First-principles data

- Pt$_4$In(001) surface (space group Imma, No. 74), film thickness 13.9 Å: DFT-r2SCAN density of states within about 0.2 eV of the Fermi energy 0.740 states/eV per atom
- Y2SiSe (space group R-3m), (11-20) surface, 6.1 Å film: DFT-HSE06 density of states within about 0.2 eV of the Fermi energy 0.630 states/eV per atom
- ordered Ba$_{0.5}$Sr$_{0.5}$(10$\bar{1}$0) surface (space group P$\bar{3}$m1, No. 164), film thickness 11.0 Å: DFT-r2SCAN (remark: doubtful) density of states within about 0.2 eV of the Fermi energy 1.719 states/eV per atom
- CmAs(001) surface (space group Fm$\bar{3}$m, No. 225), film thickness 14.5 Å: DFT (LDA) density of states within about 0.2 eV of the Fermi energy 0.198 states/eV per atom, near-E$_F$ spin polarization 11.18 %, highest spin magnetic moment among all atomic sites 6.642 Bohr magnetons
- LaPd2Ga (space group P63/mmc), (10-10) surface, 11.4 Å film: r2SCAN+SOC density of states within about 0.2 eV of the Fermi energy 0.551 states/eV per atom
- CoPt$_8$(110) surface (space group I4/mmm, No. 139), film thickness 11.7 Å: DFT-r2SCAN density of states within about 0.2 eV of the Fermi energy 1.076 states/eV per atom, near-E$_F$ spin polarization -10.74 %, highest spin magnetic moment among all atomic sites 2.367 Bohr magnetons
- Sc$_6$S$_5$(110) surface (space group C2/m, No. 12), film thickness 15.5 Å: HISS density of states within about 0.2 eV of the Fermi energy 0.424 states/eV per atom
- Mg$_4$Bi$_2$N(100) surface (space group I4/mmm, No. 139), film thickness 10.9 Å: DFT-r2SCAN density of states within about 0.2 eV of the Fermi energy 0.360 states/eV per atom
- MgFe$_6$Ge$_4$, film with its surfaces parallel to the (0001) planes, thickness t ≈ 13 Å (ordered-cell indices): vdW-DF-C09 density of states within about 0.2 eV of the Fermi energy 0.870 states/eV per atom, near-E$_F$ spin polarization -41.53 %, highest spin magnetic moment among all atomic sites 1.921 Bohr magnetons
- AgS$_2$(001) surface (space group Pa$\bar{3}$, No. 205), film thickness 9.2 Å: BEEF-vdW density of states within about 0.2 eV of the Fermi energy 0.601 states/eV per atom
- Sc2HfNiCu2Al3 (space group Amm2), (010) surface, 12.0 Å film: r2SCAN+rVV10 density of states within about 0.2 eV of the Fermi energy 0.590 states/eV per atom
- PtSTe(010) surface (space group P2$_1$/m, No. 11), film thickness 13.6 Å: DFT-PBEsol density of states within about 0.2 eV of the Fermi energy 0.373 states/eV per atom
- MnGeS4 (space group C2/m), sheet, 1 layer: rVV10 density of states within about 0.2 eV of the Fermi energy 0.218 states/eV per atom, near-E$_F$ spin polarization 7.87 %, highest spin magnetic moment among all atomic sites 2.721 Bohr magnetons
- Cu$_2$I$_3$(010) surface (space group Cc, No. 9), film thickness 18.4 Å: r2SCAN+SOC density of states within about 0.2 eV of the Fermi energy 0.825 states/eV per atom
- NbPd$_8$(100) surface (space group I4/mmm, No. 139), film thickness 12.4 Å: DFT-PBEsol density of states within about 0.2 eV of the Fermi energy 0.970 states/eV per atom
- Cr$_5$Rh(101) surface (space group P4/mmm, No. 123), film thickness 10.8 Å: DFT-PBEsol (remark: doubtful) density of states within about 0.2 eV of the Fermi energy 1.036 states/eV per atom, near-E$_F$ spin polarization 19.96 %, highest spin magnetic moment among all atomic sites 2.615 Bohr magnetons
- ScZrIn (space group P63/mmc), (10-10) surface, 13.0 Å film: vdW-DF2 (remark: doubtful: the cells may differ in a second way, such as a distortion that only some of them made, so their differences needn't come from the stated change) density of states within about 0.2 eV of the Fermi energy 1.456 states/eV per atom
- Ta$_8$Sn (space group I4/mmm, No. 139): DFT-PBEsol density of states within about 0.2 eV of the Fermi energy 1.029 states/eV per atom, elastic constant C$_{11}$ 201.2 GPa, elastic constant C$_{12}$ 210.2 GPa, elastic constant C$_{13}$ 165.1 GPa, elastic constant C$_{33}$ 261.3 GPa, elastic constant C$_{44}$ 88.39 GPa
- HgTl, (110) film, about 11 Å thick: DFT-r2SCAN (remark: doubtful) density of states within about 0.2 eV of the Fermi energy 0.465 states/eV per atom
- Sc$_2$SnN(11$\bar{2}$0) surface (space group R$\bar{3}$m, No. 166), film thickness 6.5 Å: optB88-vdW density of states within about 0.2 eV of the Fermi energy 0.664 states/eV per atom
- Ca$_2$NiCuSn$_4$(010) surface (space group Amm2, No. 38), film thickness 8.7 Å: DFT (LDA) density of states within about 0.2 eV of the Fermi energy 0.507 states/eV per atom
- Sc4ZrNi5 (space group P4/mmm): r2SCAN+rVV10 density of states within about 0.2 eV of the Fermi energy 0.747 states/eV per atom
- Mg$_2$Pd$_4$AuBi(11$\bar{2}$0) surface (space group R$\bar{3}$m, No. 166), film thickness 11.3 Å: AM05 density of states within about 0.2 eV of the Fermi energy 0.452 states/eV per atom
- Zr$_3$ZnN(110) surface (space group Cmcm, No. 63), film thickness 9.5 Å: DFT-r2SCAN density of states within about 0.2 eV of the Fermi energy 0.859 states/eV per atom
- WRu$_5$(10$\bar{1}$0) surface (space group P$\bar{6}$2m, No. 189), film thickness 8.2 Å: DFT-r2SCAN density of states within about 0.2 eV of the Fermi energy 1.225 states/eV per atom
- Au$_3$In$_5$Sn, film with its surfaces parallel to the (010) planes, t$_{film}$ ≈ 14 Å, surface ∥ parent {110}_cubic, outermost In → Ag: DFT-HSE06 density of states within about 0.2 eV of the Fermi energy 0.299 states/eV per atom
- La$_2$Ir, film with its surfaces parallel to the (10$\bar{1}$0) planes, approximately 11 Å thick, with Lu on the outermost La sites: DFT-r2SCAN density of states within about 0.2 eV of the Fermi energy 0.695 states/eV per atom
- Fe3Al (space group I4/mmm), (100) surface, 8.0 Å film: DFT-r2SCAN density of states within about 0.2 eV of the Fermi energy 0.579 states/eV per atom, near-E$_F$ spin polarization -38.07 %, highest spin magnetic moment among all atomic sites 2.847 Bohr magnetons
- BaIrIn$_2$(001) surface (space group Cmcm, No. 63), film thickness 8.1 Å: HSE03+SOC density of states within about 0.2 eV of the Fermi energy 0.551 states/eV per atom
- YNbSi(100) surface (space group I4/mmm, No. 139), film thickness 3.9 Å: HISS density of states within about 0.2 eV of the Fermi energy 1.105 states/eV per atom
- Ca$_2$Sn$_2$AsP, film with its surfaces parallel to the (110) planes, approximately 12 Å thick, with Ba on the outermost Ca sites: DFT (LDA) density of states within about 0.2 eV of the Fermi energy 0.271 states/eV per atom
- AgCu$_9$ (space group P4/mmm, No. 123): HSEsol density of states within about 0.2 eV of the Fermi energy 0.235 states/eV per atom